Relaxed structures from a DFT study of In on Si's site at the C core of the Lomer edge dislocation in SiC (F-43m)

They can include metastable forms and reference structures, such as a clean host or a free molecule. Learned potentials proposed many of the starting structures, and made any amorphous part.

The defect in the dipole's cell (C280InSi279, charge -1), relaxed in r2SCAN:
560
Lattice="15.3561 -15.482 -1.5404 15.3562 15.482 1.5401 0 0 12.3218" pbc="T T T"
Si 15.31 -13.83 0
C 13.91 -12.666 0
C 16.968 -12.741 0
Si 15.746 -9.403 0
Si 18.822 -9.445 0
Si 12.742 -9.321 0
Si 9.733 -9.208 0
C 20.431 -8.353 0
C 14.277 -8.261 0
C 17.313 -8.302 0
C 8.19 -8.196 0
C 11.272 -8.207 0
Si 6.652 -5.164 -0.001
Si 9.728 -5.16 0
Si 12.734 -5.069 0
Si 15.732 -4.989 0
Si 18.82 -4.948 0
Si 21.966 -4.878 0
Si 25.121 -4.88 0
C 8.188 -4.176 0
C 5.18 -4.065 -0.001
C 11.195 -4.052 0
C 14.164 -3.902 0
C 17.215 -3.857 0
C 20.341 -3.787 0
C 26.748 -3.793 0
C 23.545 -3.692 0
Si 7.034 -1.04 0
Si 9.332 -1.031 0
Si 4.179 -0.692 0.004
Si 12.197 -0.673 0
Si 1.125 -0.593 0.003
Si 15.25 -0.58 0
Si 18.356 -0.513 0
Si 28.729 -0.522 0.002
Si 21.554 -0.361 0
Si 25.536 -0.367 0.002
C 15.064 -14.923 1.536
Si 14.072 -11.574 1.536
Si 17.118 -11.643 1.535
C 18.757 -10.564 1.54
C 15.663 -10.497 1.51
C 12.678 -10.377 1.541
Si 8.191 -7.184 1.541
Si 11.275 -7.186 1.542
Si 14.287 -7.196 1.544
Si 17.323 -7.195 1.544
Si 20.432 -7.203 1.541
Si 23.542 -7.207 1.54
C 6.643 -6.178 1.54
C 9.735 -6.174 1.54
C 12.776 -6.112 1.539
C 15.787 -6.079 1.54
C 18.868 -6.07 1.539
C 21.99 -6.034 1.54
Si 8.188 -3.172 1.539
Si 5.254 -3.026 1.54
Si 11.12 -3.008 1.537
Si 14.041 -2.818 1.539
Si 17.097 -2.757 1.54
Si 20.262 -2.66 1.537
Si 26.831 -2.669 1.54
Si 23.548 -2.536 1.539
C 6.769 -2.05 1.54
C 9.599 -2.041 1.538
C 3.933 -1.775 1.54
C 12.444 -1.753 1.539
C 15.464 -1.665 1.539
C 18.56 -1.608 1.539
C 28.526 -1.621 1.54
C 21.776 -1.475 1.538
C 25.313 -1.485 1.54
Si 6.228 1.432 1.54
Si 10.138 1.439 1.541
Si 3.045 1.584 1.54
Si 13.327 1.599 1.54
Si 16.418 1.663 1.54
Si 27.644 1.75 1.54
Si 19.44 1.759 1.54
Si 22.255 2.087 1.54
Si 24.833 2.085 1.54
C 8.19 2.41 1.54
C 4.777 2.651 1.54
C 11.595 2.657 1.54
C 14.763 2.759 1.54
C 17.816 2.831 1.54
C 20.701 3.049 1.54
C 26.386 3.045 1.54
C 23.544 3.323 1.54
Si 6.618 5.945 1.54
Si 9.751 5.946 1.54
Si 12.903 6.039 1.54
Si 15.984 6.084 1.54
Si 18.995 6.162 1.54
Si 22.005 6.274 1.54
C 8.187 7.111 1.54
C 11.299 7.129 1.54
C 14.418 7.176 1.54
C 17.455 7.216 1.54
C 20.462 7.273 1.54
Si 18.998 10.406 1.54
Si 12.911 10.532 1.54
Si 16 10.49 1.54
C 14.517 11.617 1.54
C 17.568 11.569 1.539
Si 15.309 -13.832 3.073
C 16.983 -12.767 3.055
C 13.89 -12.689 3.061
Si 15.738 -9.422 3.053
Si 18.82 -9.443 3.084
Si 12.741 -9.32 3.085
Si 9.732 -9.208 3.082
C 20.433 -8.351 3.081
C 14.276 -8.262 3.082
C 17.311 -8.305 3.084
C 8.188 -8.195 3.081
C 11.27 -8.206 3.082
Si 6.651 -5.163 3.081
Si 9.725 -5.157 3.079
Si 12.725 -5.056 3.073
Si 15.733 -4.989 3.082
Si 18.834 -4.932 3.073
Si 21.971 -4.875 3.079
Si 25.124 -4.879 3.08
C 8.185 -4.174 3.079
C 5.179 -4.064 3.081
C 11.188 -4.044 3.073
C 14.164 -3.9 3.077
C 17.217 -3.854 3.078
C 20.35 -3.776 3.073
C 26.75 -3.793 3.08
C 23.548 -3.691 3.08
Si 7.036 -1.041 3.08
Si 9.335 -1.035 3.08
Si 4.179 -0.692 3.077
Si 12.197 -0.675 3.08
Si 1.125 -0.593 3.078
Si 15.25 -0.582 3.081
Si 18.356 -0.515 3.08
Si 28.729 -0.522 3.078
Si 21.553 -0.363 3.079
Si 25.536 -0.367 3.078
C 5.895 0.373 3.08
C 10.476 0.38 3.08
C 2.803 0.492 3.073
C 13.576 0.517 3.08
C 16.664 0.578 3.08
C 19.761 0.674 3.08
C 27.314 0.658 3.076
C 22.724 1.07 3.08
C 24.36 1.067 3.08
Si 8.185 3.578 3.081
Si 4.902 3.759 3.081
Si 11.467 3.762 3.081
Si 14.608 3.85 3.081
Si 17.658 3.918 3.081
Si 20.61 4.1 3.081
Si 26.481 4.098 3.082
Si 23.546 4.288 3.081
C 6.596 4.782 3.081
C 9.779 4.784 3.081
C 12.972 4.922 3.081
C 16.067 4.992 3.081
C 19.054 5.108 3.081
C 22.014 5.269 3.08
C 25.075 5.268 3.081
Si 11.296 8.278 3.081
Si 14.406 8.288 3.08
Si 17.445 8.284 3.081
Si 20.461 8.294 3.081
C 9.744 9.446 3.08
C 12.865 9.405 3.08
C 15.944 9.397 3.081
C 18.955 9.36 3.08
Si 14.635 12.718 3.08
Si 17.692 12.652 3.08
C 16.267 13.799 3.08
C 15.637 -10.633 4.428
C 15.064 -14.914 4.62
Si 17.114 -11.664 4.587
Si 14.062 -11.59 4.589
C 18.757 -10.559 4.622
C 12.675 -10.377 4.622
Si 8.187 -7.182 4.621
Si 11.269 -7.18 4.621
Si 14.262 -7.172 4.621
Si 17.363 -7.163 4.618
Si 20.447 -7.196 4.62
Si 23.551 -7.206 4.621
C 6.639 -6.177 4.621
C 9.728 -6.17 4.619
C 12.756 -6.086 4.602
C 15.792 -6.078 4.62
C 18.897 -6.037 4.6
C 22.001 -6.029 4.619
Si 8.187 -3.173 4.62
Si 5.251 -3.021 4.621
Si 11.121 -3.011 4.619
Si 14.041 -2.821 4.621
Si 17.099 -2.759 4.62
Si 20.263 -2.661 4.619
Si 26.833 -2.667 4.621
Si 23.55 -2.535 4.62
C 6.769 -2.049 4.621
C 9.6 -2.043 4.62
C 3.93 -1.767 4.621
C 12.444 -1.755 4.62
C 15.465 -1.668 4.62
C 18.561 -1.609 4.62
C 28.528 -1.617 4.621
C 21.776 -1.476 4.62
C 25.317 -1.482 4.62
Si 6.23 1.433 4.621
Si 10.138 1.438 4.621
Si 3.053 1.575 4.609
Si 13.327 1.598 4.621
Si 16.418 1.662 4.621
Si 27.639 1.744 4.611
Si 19.439 1.758 4.621
Si 22.254 2.085 4.62
Si 24.831 2.085 4.621
C 8.192 2.409 4.62
C 4.78 2.651 4.62
C 11.596 2.656 4.621
C 14.763 2.758 4.621
C 17.815 2.83 4.621
C 20.7 3.048 4.62
C 26.383 3.043 4.621
C 23.541 3.321 4.62
Si 6.62 5.946 4.622
Si 9.753 5.946 4.621
Si 12.904 6.039 4.621
Si 15.984 6.084 4.621
Si 18.995 6.162 4.621
Si 22.004 6.274 4.621
C 8.19 7.111 4.621
C 11.301 7.129 4.621
C 14.418 7.176 4.621
C 17.455 7.216 4.621
C 20.462 7.273 4.621
Si 18.998 10.406 4.621
Si 12.912 10.532 4.621
Si 16 10.49 4.621
C 14.517 11.617 4.621
C 17.568 11.569 4.622
Si 15.31 -13.821 6.161
C 13.91 -12.659 6.161
C 16.963 -12.73 6.161
In 15.791 -9.408 6.161
Si 18.867 -9.416 6.161
Si 12.715 -9.299 6.161
Si 9.714 -9.207 6.161
C 20.485 -8.35 6.161
C 8.175 -8.194 6.161
C 11.232 -8.202 6.161
C 17.526 -8.154 6.161
C 14.11 -8.132 6.161
Si 6.65 -5.162 6.161
Si 9.724 -5.158 6.161
Si 12.728 -5.065 6.161
Si 15.734 -4.991 6.161
Si 18.833 -4.939 6.161
Si 21.974 -4.875 6.161
Si 25.126 -4.878 6.161
C 8.185 -4.173 6.161
C 5.178 -4.062 6.162
C 11.19 -4.049 6.161
C 14.164 -3.902 6.161
C 17.219 -3.856 6.161
C 20.35 -3.78 6.161
C 26.751 -3.792 6.161
C 23.55 -3.69 6.161
Si 7.035 -1.04 6.161
Si 9.334 -1.035 6.161
Si 4.175 -0.683 6.162
Si 12.197 -0.676 6.161
Si 1.124 -0.586 6.161
Si 15.25 -0.583 6.161
Si 18.357 -0.516 6.161
Si 28.732 -0.517 6.161
Si 21.553 -0.363 6.161
Si 25.539 -0.364 6.161
C 5.894 0.374 6.161
C 10.476 0.38 6.161
C 2.799 0.506 6.161
C 13.576 0.517 6.161
C 16.664 0.577 6.161
C 19.761 0.674 6.161
C 27.32 0.666 6.16
C 22.724 1.07 6.161
C 24.36 1.067 6.161
Si 8.187 3.578 6.161
Si 4.899 3.763 6.162
Si 11.468 3.762 6.161
Si 14.608 3.85 6.161
Si 17.658 3.917 6.161
Si 20.609 4.099 6.161
Si 26.48 4.1 6.162
Si 23.543 4.286 6.16
C 6.601 4.782 6.161
C 9.782 4.784 6.161
C 12.973 4.921 6.161
C 16.067 4.992 6.161
C 19.053 5.107 6.161
C 22.012 5.268 6.161
C 25.07 5.267 6.161
Si 11.3 8.278 6.161
Si 14.408 8.288 6.161
Si 17.445 8.284 6.161
Si 20.459 8.294 6.161
C 9.749 9.447 6.161
C 12.867 9.406 6.161
C 15.944 9.397 6.161
C 18.954 9.361 6.161
Si 14.636 12.721 6.161
Si 17.69 12.655 6.161
C 16.267 13.804 6.161
C 15.064 -14.914 7.702
Si 17.114 -11.664 7.735
Si 14.062 -11.59 7.732
C 18.757 -10.559 7.7
C 12.675 -10.377 7.7
Si 8.187 -7.182 7.701
Si 11.269 -7.18 7.7
Si 14.262 -7.172 7.701
Si 17.363 -7.163 7.704
Si 20.447 -7.196 7.701
Si 23.551 -7.206 7.701
C 6.639 -6.176 7.702
C 9.728 -6.169 7.703
C 12.756 -6.086 7.72
C 15.792 -6.078 7.702
C 18.897 -6.038 7.721
C 22.001 -6.029 7.703
Si 8.186 -3.172 7.702
Si 5.251 -3.02 7.701
Si 11.121 -3.011 7.703
Si 14.041 -2.821 7.701
Si 17.098 -2.759 7.701
Si 20.263 -2.661 7.703
Si 26.834 -2.666 7.701
Si 23.55 -2.535 7.701
C 6.769 -2.049 7.702
C 9.6 -2.043 7.702
C 3.929 -1.766 7.701
C 12.444 -1.754 7.702
C 15.465 -1.668 7.701
C 18.561 -1.609 7.702
C 28.528 -1.615 7.701
C 21.777 -1.476 7.702
C 25.317 -1.481 7.701
Si 6.227 1.435 7.701
Si 10.138 1.438 7.701
Si 3.04 1.596 7.701
Si 13.327 1.598 7.701
Si 16.418 1.661 7.701
Si 19.439 1.758 7.701
Si 27.649 1.758 7.701
Si 22.254 2.086 7.701
Si 24.832 2.085 7.701
C 8.191 2.41 7.701
C 4.777 2.654 7.701
C 11.596 2.656 7.701
C 14.763 2.758 7.701
C 17.815 2.83 7.701
C 20.7 3.048 7.701
C 26.383 3.045 7.701
C 23.542 3.321 7.701
Si 6.643 5.95 7.701
Si 9.762 5.947 7.701
Si 12.907 6.039 7.701
Si 15.985 6.084 7.701
Si 18.993 6.162 7.701
Si 21.998 6.274 7.701
C 8.209 7.112 7.701
C 11.307 7.129 7.701
C 14.42 7.176 7.701
C 17.454 7.216 7.701
C 20.457 7.274 7.701
Si 18.997 10.407 7.702
Si 12.913 10.533 7.701
Si 16 10.491 7.701
C 14.517 11.619 7.702
C 17.567 11.571 7.702
C 15.638 -10.633 7.894
Si 15.309 -13.832 9.249
Si 18.821 -9.443 9.238
Si 12.741 -9.32 9.236
Si 9.732 -9.208 9.24
C 20.433 -8.351 9.241
C 14.276 -8.262 9.24
C 17.311 -8.305 9.238
C 8.188 -8.196 9.241
C 11.27 -8.206 9.24
Si 6.65 -5.162 9.242
Si 9.725 -5.157 9.243
Si 12.724 -5.056 9.249
Si 15.733 -4.989 9.239
Si 18.834 -4.932 9.249
Si 21.971 -4.875 9.243
Si 25.124 -4.879 9.241
C 8.185 -4.173 9.243
C 5.178 -4.062 9.242
C 11.187 -4.044 9.249
C 14.163 -3.9 9.244
C 17.217 -3.854 9.244
C 20.351 -3.776 9.249
C 26.75 -3.792 9.241
C 23.549 -3.69 9.242
Si 7.035 -1.04 9.242
Si 9.334 -1.034 9.242
Si 4.175 -0.683 9.241
Si 12.197 -0.675 9.241
Si 1.124 -0.586 9.242
Si 15.25 -0.582 9.241
Si 18.356 -0.515 9.242
Si 28.732 -0.516 9.242
Si 21.553 -0.363 9.242
Si 25.539 -0.364 9.241
C 5.894 0.374 9.241
C 10.476 0.381 9.242
C 2.798 0.506 9.242
C 13.576 0.518 9.241
C 16.664 0.578 9.241
C 19.761 0.674 9.242
C 27.32 0.666 9.242
C 22.724 1.07 9.242
C 24.36 1.067 9.241
Si 8.187 3.578 9.242
Si 4.899 3.764 9.241
Si 11.468 3.762 9.241
Si 14.608 3.85 9.241
Si 17.658 3.917 9.241
Si 20.609 4.099 9.241
Si 26.481 4.1 9.24
Si 23.544 4.286 9.242
C 6.601 4.782 9.241
C 9.782 4.784 9.241
C 12.973 4.921 9.241
C 16.067 4.992 9.241
C 19.053 5.107 9.241
C 22.012 5.268 9.241
C 25.07 5.267 9.241
Si 11.3 8.278 9.241
Si 14.408 8.288 9.241
Si 17.445 8.284 9.241
Si 20.459 8.294 9.241
C 9.749 9.448 9.242
C 12.867 9.406 9.242
C 15.944 9.397 9.242
C 18.953 9.361 9.242
Si 14.636 12.722 9.242
Si 17.69 12.657 9.242
C 16.267 13.806 9.241
C 16.983 -12.767 9.267
C 13.89 -12.689 9.261
Si 15.738 -9.422 9.269
C 15.064 -14.923 10.786
Si 14.072 -11.574 10.785
Si 17.118 -11.643 10.787
C 18.757 -10.564 10.782
C 15.663 -10.497 10.811
C 12.678 -10.377 10.781
Si 8.191 -7.184 10.781
Si 11.275 -7.186 10.78
Si 14.286 -7.196 10.778
Si 17.323 -7.195 10.777
Si 20.432 -7.203 10.781
Si 23.542 -7.207 10.781
C 6.643 -6.178 10.781
C 9.735 -6.175 10.782
C 12.776 -6.112 10.783
C 15.787 -6.079 10.782
C 18.868 -6.07 10.782
C 21.99 -6.034 10.782
Si 8.187 -3.172 10.783
Si 5.251 -3.021 10.781
Si 11.12 -3.007 10.785
Si 14.041 -2.818 10.782
Si 17.097 -2.756 10.782
Si 20.262 -2.66 10.785
Si 26.832 -2.667 10.782
Si 23.548 -2.535 10.782
C 6.769 -2.049 10.782
C 9.599 -2.04 10.784
C 3.93 -1.767 10.781
C 12.444 -1.753 10.783
C 15.464 -1.665 10.783
C 18.56 -1.608 10.783
C 28.527 -1.617 10.782
C 21.776 -1.475 10.784
C 25.316 -1.482 10.782
Si 6.229 1.433 10.782
Si 10.138 1.439 10.782
Si 3.052 1.575 10.794
Si 13.327 1.599 10.781
Si 16.418 1.662 10.782
Si 27.639 1.745 10.791
Si 19.439 1.758 10.782
Si 22.254 2.087 10.782
Si 24.831 2.085 10.781
C 8.192 2.409 10.782
C 4.78 2.651 10.782
C 11.596 2.657 10.782
C 14.763 2.758 10.782
C 17.815 2.83 10.782
C 20.7 3.049 10.782
C 26.383 3.044 10.781
C 23.541 3.322 10.782
Si 6.62 5.946 10.78
Si 9.753 5.946 10.781
Si 12.904 6.039 10.781
Si 15.984 6.084 10.782
Si 18.995 6.162 10.781
Si 22.005 6.274 10.781
C 8.19 7.111 10.781
C 11.301 7.129 10.782
C 14.418 7.176 10.782
C 17.455 7.216 10.781
C 20.461 7.273 10.781
Si 18.997 10.407 10.782
Si 12.912 10.533 10.782
Si 16 10.491 10.782
C 14.517 11.619 10.782
C 17.567 11.571 10.781
C 5.893 0.373 12.322
C 10.477 0.382 12.322
C 2.802 0.492 12.33
C 13.576 0.519 12.322
C 16.664 0.579 12.322
C 19.761 0.675 12.322
C 27.314 0.658 12.326
C 22.724 1.072 12.322
C 24.36 1.067 12.322
Si 8.185 3.578 12.322
Si 4.902 3.759 12.322
Si 11.467 3.762 12.322
Si 14.608 3.85 12.322
Si 17.658 3.918 12.322
Si 20.61 4.1 12.322
Si 26.481 4.098 12.32
Si 23.546 4.288 12.322
C 6.596 4.782 12.322
C 9.779 4.784 12.322
C 12.972 4.922 12.322
C 16.067 4.992 12.322
C 19.054 5.108 12.322
C 22.014 5.269 12.322
C 25.075 5.269 12.321
Si 11.296 8.278 12.322
Si 14.406 8.288 12.322
Si 17.445 8.284 12.322
Si 20.461 8.294 12.321
C 9.744 9.446 12.322
C 12.865 9.405 12.322
C 15.944 9.396 12.321
C 18.955 9.36 12.321
Si 14.635 12.721 12.322
Si 17.69 12.655 12.322
C 16.267 13.804 12.322
